First-principles data

When a Zr atom (in Cl3Zr; bonded to 3 Cl, and to 3 O of the surface) of the adsorbed product of the step O-H* + ZrCl4 → O-ZrCl3* + HCl on hydroxylated hexagonal La2O3(0001), with 10.0 OH per nm² (coverage 0.83 per nm²) is calculated with PBEsol ΔSCF on r²SCAN+rVV10 geometries (remark: not checked against measurements; one of several forms of this termination; the surface is metastable, as it has a lower form; the product may have lower forms; a little less sure, as it converged slowly; less sure for a transition metal in a compound), the core-level Zr 3d5/2 binding-energy shift (relative to Zr bonded to 4 Cl in gaseous ZrCl4) is -3.87 eV.

We ran r²SCAN+rVV10 on the vacancy left by removing a top Cu atom (originally bonded to 3 Br) and 1 Br on CuBr(110) (1.78 nm² cell) (remark: not checked against measurements; the whole slab distorted, so it may not be the real surface) and found that its change in energy once the other metal atoms can change sites is -0.13 eV.

When the Co_Zr defect in ordered Hf0.5Zr0.5O2 (No. 2) (ordered compound, μi set to the pure elements) is calculated with HSE (remark: a hybrid suits this metal reservoir poorly; not checked against measurements), the formation energy with Fermi level in mid gap is 7.37 eV, the most stable charge with Fermi level in mid gap is -2 e, the formation energy with Fermi level at valence band top (charge +1) is 9.28 eV, the formation energy with Fermi level at valence band top (charge 0) is 9.99 eV, the formation energy with Fermi level at valence band top (charge -1) is 10.71 eV and the formation energy with Fermi level at valence band top (charge -2) is 12.82 eV.

When the gas-phase reaction CuCp(NH3) → CuCp + NH3 is calculated with a collision-limit estimate on ωB97M-V//PBE0-D3(BJ) (remark: not checked against measurements), the log10 of an upper bound on the high-pressure rate constant in s⁻¹ (200 °C) is 1.4, the log10 of an upper bound on the high-pressure rate constant in s⁻¹ (300 °C) is 4.1 and the log10 of an upper bound on the high-pressure rate constant in s⁻¹ (400 °C) is 6.0.